Within DFT (r2SCAN), an O atom (neighbours Ga at 1.96 Å (which has 4 O), Ga at 1.96 Å (4 O), Zn at 2.13 Å (5 O), In at 2.30 Å (6 O); 2.68 Å from the defect) at an O vacancy (charge +1; the missing O was bonded to 1 In, 1 Ga and 2 Zn; nearest metals In at 1.7 Å, Ga at 2.0 Å, Zn at 2.3 Å, Zn at 2.6 Å and Ga at 3.5 Å) in amorphous InGaZnO4 quenched at 3 K/ps (remark: a learned potential made the glass; this form is never the stable one in HSE06) is found to have a s contribution to the local spin moment in the PAW sphere of 0.004 electrons and a p-projected spin density integrated over the atomic PAW sphere of 0.040 electrons. Within r2SCAN+rVV10, the reaction O-H* + AlBr3 → O-AlBr2* + HBr (first ligand exchange) on OH-terminated α-Al2O3(0001) with a bridging-OH coverage of 15.3 per nm² (1.37 nm² cell) is found to have a r(Al-O), bond formed, in the product geometry of 1.77 Å. Cu impurity in N1 Ti1 (Fm-3m, No. 225) (rich limits set by the pure elements or spontaneous vacancies, ignoring other compounds) was studied in PBEsol on r2SCAN geometries (remark: the same calculation in r2SCAN missed its lab check), where its activation energy for Ti-vacancy-mediated diffusion at equilibrium under Ti-rich conditions, referenced to the most stable site equals 5.93 eV, its Q (V_N mechanism, equilibrium, Ti-rich, from the most stable site) equals 2.79 eV, its Q (V_Ti mechanism, equilibrium, N-rich, from the most stable site) equals 3.02 eV and its activation energy for N-vacancy-mediated diffusion at equilibrium under N-rich conditions, referenced to the most stable site equals 10.04 eV. Within transition-state theory on RPBE//r2SCAN+rVV10, the reaction Ge-O-H* + HfCl4 → Ge-O-HfCl3* + HCl (next cycle's ligand exchange; following O-H* + GeCl4 → O-GeCl3* + HCl and then O-GeCl3* + H2O → O-GeCl2(OH)* + HCl and then O-GeCl2(OH)* + H2O → O-GeCl(OH)2* + HCl and then O-GeCl(OH)2* + H2O → O-Ge(OH)3* + HCl; the grafted Ge is bonded to one O of the surface) on α-cristobalite SiO2(101) with 4.9 single silanols per nm² (1.63 nm² cell) (remark: r2SCAN+rVV10 missed its lab check on barriers; the products lie above the transition state) is found to have a common logarithm of the barrier-crossing frequency per free site, in s⁻¹, from the gas at 1 Torr and 300 °C of -4.8, a common logarithm of the barrier-crossing frequency per free site, in s⁻¹, from the gas at 1 Torr and 400 °C of -3.9, a log10 of the surface reaction rate constant in s⁻¹, starting from the adsorbed state, at 100 °C of 3.3 and a log10 of the surface reaction rate constant in s⁻¹, starting from the adsorbed state, at 200 °C of 5.4. Within HSE06+rVV10 on r2SCAN+rVV10 geometries, lone Pb atom on a substrate-free pristine hexagonal bilayer SiO2 membrane (remark: not checked against measurements) is found to have a barrier to cross the sheet from its landing position of 1.92 eV. The band of the Si-Si stretch of SiH3 bonded to Si (mixed with the motion of the slab's own bonds; Si-Si stretch of SiH2 bonded to two Si; one mode per cell) at the reacting site after the step Si2H6(g) → Si2H5* + H* (at two bonded surface atoms (bare Si and bare Si)) on otherwise H-covered Si(110) (1.3 nm² cell) was studied in rev-vdW-DF2 (remark: the product may have lower forms), where its d_avg of the bonds involved in the stretching mode equals 2.352 Å. Within PBEsol ΔSCF on r2SCAN+rVV10 geometries, a C atom (bonded to H, N and C; one of 2 alike) of intact adsorbed pyridine on amorphous HfO2 bearing 6.7 OH groups per square nanometer (coverage 0.84 per nm²) (remark: not checked against measurements; one small patch, and a learned potential made the glass) is found to have a core-level C 1s binding-energy shift (relative to C bonded to H, N and C in gaseous pyridine) of -0.95 eV. The reaction RuCpEt(CO)2 → C9H9O2Ru* + H* (by C-H scission; RuCpEt(CO)2 = dicarbonyl(cyclopentadienyl)(ethyl)ruthenium) on clean C54-TiSi2(001) surface (1.57 nm² cell) was studied in optB88-vdW//r2SCAN+rVV10 (remark: not checked against measurements; the product is barely a minimum; the slab has a lower form), where its energy change of reaction from isolated reactants to adsorbed products equals -1.71 eV. bare NiAl(110) was studied in r2SCAN+rVV10, where its ε_d − E_F of surface-layer Ni equals -1.64 eV. Ag1 Li2 Sn2 (I41/amd, No. 141) (r2SCAN structure) was studied in HSE06 + Boltzmann transport with a constant mean free path (remark: the same calculation in r2SCAN missed its lab check), where its 1/(e·abs(mean R_H)) at 295 K equals 0.844 ×10²² cm⁻³ and its μ_H/λ at 295 K (mean free path λ in nm) equals 3.31 cm² V⁻¹ s⁻¹. Within DFT (r2SCAN), Lu-doped layered hexagonal AlN (8.33% of cation sites, layers held flat) (clamped to the wurtzite phase's (0001) plane at -1% biaxial strain, one quasi-random Al44Lu4N48 cell) (remark: not checked against measurements) is found to have a lattice constant a of 3.129 Å and a c lattice parameter of 4.558 Å. Within CCSD(T)//ωB97X-D3(BJ), the gas-phase dissociative electron attachment e⁻ + ReH3 → ReH2 + H⁻ (remark: not checked against measurements; a ground state's spin is unsure) is found to have a thermochemical threshold E_th(0 K) of 1.84 eV. aqueous [RuO(NH3)(H2O)4]²⁺ (octahedral, triplet) was studied in B3LYP-D4/C-PCM with 12 explicit outer waters, where its mean coordination bond length ⟨Ru–NH3⟩ equals 2.092 Å, its Ru–oxo bond length (avg.) equals 1.750 Å, its average ruthenium–water bond length equals 2.120 Å, its number of H-bonds donated by the solute to the outer waters equals 9 and its number of solute–outer water hydrogen bonds with the solute as acceptor equals 1. Within RPBE + transition-state theory with r2SCAN vibrations, Si3 W5 (I4/mcm, No. 140) (stoichiometric crystal) (remark: the same calculation in r2SCAN missed its lab check on diffusion in compounds; leaves out a mechanism that could be faster; a lower path may exist) is found to have an activation energy for net-transport (non-tracer) diffusion of whole formula units in the basal plane at 300 °C of 6.03 eV, a common logarithm of the basal-plane net-transport diffusivity (not the tracer value) of whole formula units in cm²/s at 100 °C of -78.0, a common logarithm of the basal-plane net-transport diffusivity (not the tracer value) of whole formula units in cm²/s at 300 °C of -49.8 and a common logarithm of the basal-plane net-transport diffusivity (not the tracer value) of whole formula units in cm²/s at 400 °C of -42.0. Within DFT (r2SCAN), a Ga atom (bonded to 5 O; 3.81 Å from the defect) at an O vacancy holding one H (charge +1; as H on metal; the missing O was bonded to 2 In and 1 Ga; nearest metals Ga at 1.9 Å, In at 2.0 Å, In at 2.1 Å, Ga at 3.4 Å and In at 3.6 Å) in a-In-Ga-O (cation ratio In:Ga = 2:1) (remark: such values missed their lab check; a learned potential made the glass) is found to have a quadrupole interaction constant C_Q of the ⁷¹Ga nucleus of 18.4 MHz and a quadrupolar asymmetry of 0.35. thermal ALD of Al3Ta on Al-terminated Al3Ta(110) using Ta(N(CH3)2)5 followed by AlH(CH3)2 (doses: 10 Pa for 2 s then 100 Pa for 10 s, with 5 s purges) was studied in a mean-field microkinetic model on r2SCAN+rVV10//rev-vdW-DF2 (worse than guessing on published processes) (remark: this model missed its lab check; the model has no sink for the precursor's carbon, so any that stays limits growth; the cycles deposit an excess of the co-reactant's metal; the co-reactant alone keeps depositing its own metal), where its net Al growth per cycle at 400 °C equals 5700 atoms/nm² and its net Ta growth per cycle at 400 °C equals 0.11 atoms/nm².